1. the reaction 3 RhCp(CO)2(g) + 4 SiH3CH3(g) → Rh3Si4(s) + 19/5 CpH(g) + 6 CO(g) + 81/10 H2(g): RPBE//rev-vdW-DF2 (remark: this method missed its lab check, putting depositions too far uphill) electronic reaction energy 3.13 eV, reaction free energy with each gas at 1 bar (200 °C) -3.94 eV, reaction free energy with each gas at 1 bar (300 °C) -5.21 eV, reaction free energy with each gas at 1 bar (400 °C) -6.48 eV
2. β-Si3N4(0001) with 6.0 NH2 and 6.0 NH per nm², Cl atom (in Cl2HSi; bonded to Si; one of 2 alike) of the adsorbed product of the step N-H* + SiHCl3 → N-SiHCl2* + HCl, coverage 0.67 per nm²: HSE06 ΔSCF on r2SCAN+rVV10 geometries (remark: not checked against measurements; the product may have lower forms) core-level Cl 2p3/2 binding-energy shift (relative to Cl bonded to Si in gaseous SiHCl3) -2.38 eV
3. Al(CH3)Cl2(a) → AlCl2(a) + CH3(a), NiAl(110), Al/Ni termination: rev-vdW-DF2 Al-C distance in the transition state (breaking bond) 2.90 Å, magnitude of the transition state's imaginary frequency (rigid slab) 92 cm-1, net Bader charge on the adsorbate in the transition state -0.29 e, zero-point correction to the forward barrier -0.02 eV
4. single-layer SnS with the SnS structure, +2% strain in the ZZ direction, AC lattice constant fixed, relaxed from a polar geometry: PBEsol with spin-orbit coupling (remark: not checked against measurements; another form is lower than the polar one) valence band maximum relative to the vacuum above (at 0.80 of the way from Γ to Y) -4.547 eV, conduction band minimum relative to the vacuum above (at 0.80 of the way from Γ to X) -3.385 eV
5. hawleyite (cadmium sulfide), substitutional iron on the cadmium site: DD-RSH-CAM (remark: this method missed its lab check on levels) zero phonon line (electron capture at charge +1) 1.54 eV, relaxation energy (electron capture at charge +1) 0.44 eV, mean phonon energy (electron capture at charge +1) 34 meV, lower bound on the Huang Rhys factor (electron capture at charge +1) 13.2, classical barrier to nonradiative capture (electron capture at charge +1) 0.68 eV, emission peak if radiative (electron capture at charge +1) 1.10 eV
6. TiO2(110) (rutile, initially clean) + 2.6 HBr(ads) per nm², 1.15 nm^2 surface supercell: r2SCAN+rVV10 (remark: sensitive to the slab's thickness) mean Bader charge before the modification (surface Ti bonded to 1 Br of the added atoms) 2.33 e, mean Bader charge after the modification (surface Ti bonded to 1 Br of the added atoms) 2.30 e, mean length of the intact back bonds to O before the modification (surface Ti bonded to 1 Br of the added atoms) 1.911 Å, mean length of the intact back bonds to O after the modification (surface Ti bonded to 1 Br of the added atoms) 1.984 Å
7. gas-phase ion-pair formation e⁻ + AlMe(acac) → Al(acac)⁺ + CH3⁻ + e⁻, acac: acetylacetonato: ωB97M-V//ωB97X-D3(BJ) (remark: not checked against measurements) thermochemical threshold energy at 0 K 8.61 eV
8. amorphous Ga2O3, O atom (bonded to 3 Ga at 1.82 to 1.92 Å) (the higher in coupling of 2 such), melt-quench model no. 2, without defects: HSE06 on r2SCAN geometries (remark: such values missed their lab check; a learned potential made the glass) quadrupole coupling C_Q of ¹⁷O 5.40 MHz
9. a-InGaZnO4 model prepared by cooling at 3 K/ps, O atom (bonded to 3 In and 1 Ga at 1.97 to 2.31 Å), melt-quench model no. 2, without defects: LAK on r2SCAN geometries (remark: such values missed their lab check; a learned potential made the glass) quadrupole coupling C_Q of ¹⁷O -2.16 MHz
10. otherwise clean GaAs(111)A-2×2, reaction AsH3(g) + CH3* → AsH2* + CH4(g) (exchange with a surface group; the molecule's H atom bonds to the surface group's C atom, and the rest of the molecule stays on the surface) at a surface Ga atom, neighbouring As site occupied by H, cell area 1.66 nm²: transition-state theory on rev-vdW-DF2//r2SCAN+rVV10 (remark: not checked against measurements) log10 of the rate of crossing the barrier in s⁻¹ (from the gas at 1 Torr, per free site, 400 °C) -2.8, log10 of the rate of crossing the barrier in s⁻¹ (from the gas at 1 Torr, per free site, 550 °C) -1.9, log10 of the rate of crossing the barrier in s⁻¹ (from the gas at 1 Torr, per free site, 700 °C) -1.2, log10 of the rate constant of crossing the barrier in s⁻¹ (from the adsorbed state, 400 °C) 4.7, log10 of the rate constant of crossing the barrier in s⁻¹ (from the adsorbed state, 550 °C) 6.0, log10 of the rate constant of crossing the barrier in s⁻¹ (from the adsorbed state, 700 °C) 6.9
11. splitting of CHCCCHCHC* into co-products CCHCHC* and CHC* on the (211) face of rhodium: r2SCAN+rVV10//rev-vdW-DF2 (remark: the same calculation in rev-vdW-DF2 missed its lab check; the slab's lower magnetic state isn't used) activation barrier from the adsorbed reactant 1.03 eV
12. interstitially incorporated hydrogen in a W(001)/Hf0.5Zr0.5O2 (orthorhombic)/W(001) trilayer, interface 2, 1.5 Å from the electrode's surface plane, 7.5×10¹³ /cm²: DFT (PBEsol) (remark: one site in one model; not checked against measurements) formation energy at the electrode's Fermi level (against H2 molecules) -0.91 eV
13. zinc-blende Si0.5Ge0.5, substitutional iron on the silicon site, chemically ordered alloy, total spin moment of 4 μ_B in the 0 charge state and 5 μ_B in the -1 charge state: DD-r2SCAN (remark: the spin is unsure; such barriers missed their lab check, and real ones can be far lower) Marcus capture barrier (hole capture at charge -1) 0.23 eV
14. atomic N on the Cu(100) surface, 1.7 N atoms/nm², most stable site: rev-vdW-DF2 (remark: this method missed its lab check on pure metals) adsorption energy (N taken from gaseous NH3 minus 3/2 H2, negative if exothermic) 1.33 eV
15. gaseous MoBr2, name: molybdenum dibromide: CCSD(T)//ωB97X-D3(BJ) (remark: not checked against measurements) vertical ionization energy 8.53 eV, adiabatic ionization energy 8.42 eV, vertical electron affinity 1.98 eV, adiabatic electron affinity 2.68 eV, anion vertical detachment energy 2.87 eV
16. gas-phase reaction MoO2I2 + CH3OH → MoO2(CH3O)I + HI: transition-state theory with Eckart tunneling on PW6B95-D3(BJ)//ωB97X-D3(BJ) (remark: the same calculation in ωB97M-V missed its lab check on rates) log10 of the rate constant in cm³ molecule⁻¹ s⁻¹ (100 °C, high-pressure limit) -20.8, log10 of the rate constant in cm³ molecule⁻¹ s⁻¹ (200 °C, high-pressure limit) -19.4, log10 of the rate constant in cm³ molecule⁻¹ s⁻¹ (300 °C, high-pressure limit) -18.5, log10 of the rate constant in cm³ molecule⁻¹ s⁻¹ (400 °C, high-pressure limit) -17.8
17. amorphous gallium-zinc oxide (2:1 Ga:Zn), O atom (bonded to 3 Ga at 1.86 to 1.92 Å) (the 3rd highest in coupling of 3 such), melt-quench model no. 1, without defects: r2SCAN with semicore states (remark: such values missed their lab check; a learned potential made the glass) quadrupole coupling C_Q of ¹⁷O 5.18 MHz
18. palladium atom replacing molybdenum in a free-standing 2H-MoS2 monolayer: rev-vdW-DF2 (remark: a lower bound, as the guest's own compounds aren't counted; not checked against measurements) formation energy when neutral (Mo-rich, with Pd from fcc Pd) 5.13 eV, formation energy when neutral (S-rich, with Pd from fcc Pd) 2.46 eV
19. borophosphosilicate glass with three B and two P to 14 Si (modelled as Si28B6P4O75), reaction Si-O + HF → Si-F + H-O of one molecule with one Si-O bond, at one 1.61 Å bond picked as typical, with the attacked Si bonded to 4 O, and the leaving O to 2 Si at an angle of 137° to the bond: r2SCAN+rVV10 (remark: not checked against measurements; the glass is a bond-switching model) energy of the molecule beside the bond before it reacts (relative to the free gas and the empty glass) -0.31 eV
20. amorphous mixed oxide of indium, gallium and zinc in the atomic proportions 5:1:3, In atom (bonded to 5 O; 3.15 Å from the defect) at interstitial H (charge -1; as H on metal; nearest metals Zn at 1.7 Å, In at 1.7 Å, Zn at 2.5 Å, In at 3.1 Å and In at 3.3 Å): HSE06 on r2SCAN geometries (remark: such values missed their lab check, which had only other elements; a learned potential made the glass; usually not the lowest form at this charge) quadrupole coupling C_Q of ¹¹⁵In -222 MHz
21. gas-phase dissociative electron attachment e⁻ + NbCl4(SMe) → NbCl3(SMe) + Cl⁻: r2SCAN-D4//ωB97X-D3(BJ) (remark: not checked against measurements) thermochemical threshold energy at 0 K -0.46 eV
22. Al5W (space group P6322): r2SCAN meta-GGA (remark: not checked against measurements) product ρλ of resistivity and mean free path (constant mean free path, along a) 22.9 ×10⁻¹⁶ Ω m², product ρλ of resistivity and mean free path (constant mean free path, along c) 29.1 ×10⁻¹⁶ Ω m², product ρλ of resistivity and mean free path (constant mean free path, averaged over directions) 24.6 ×10⁻¹⁶ Ω m²
23. gas-phase ion-pair formation e⁻ + PH2(OEt) → PH2⁻ + OEt⁺ (rearranged) + e⁻: r2SCAN-D4//ωB97X-D3(BJ) (remark: not checked against measurements) thermochemical threshold energy at 0 K 8.36 eV
24. amorphous In-Ga-Zn oxide (In:Ga:Zn = 1:3:6), 84 O atoms, defect-free, quenched sample 4: r2SCAN with semicore states (remark: such values missed their lab check; a learned potential made the glass) mean size of the quadrupole coupling C_Q of ¹⁷O (over all) 3.49 MHz, mean size of the quadrupole coupling C_Q of ¹⁷O (over the 32 bonded to 3 metals) 4.86 MHz, mean size of the quadrupole coupling C_Q of ¹⁷O (over the 52 bonded to 4 metals) 2.65 MHz